* CdZn<sub>3</sub>S<sub>3</sub>Se (P3m1), neutral cadmium-on-zinc antisite (CdZn) (next to 1 S and 3 Se), 32-atom cell, μ<sub>i</sub> = μ<sub>i</sub>(pure element): PET-MAD-S 1.6+D3(BJ) (machine-learned potential) E<sub>f</sub> 0.57 eV
* Sn2Ge3SeTe4 (Cm), neutral Te vacancy (site 3 of 4), 30-atom cell, from the pure elements: r²SCAN (remark: doubtful: it includes the strain energy of another functional's geometry) E<sub>f</sub> 2.08 eV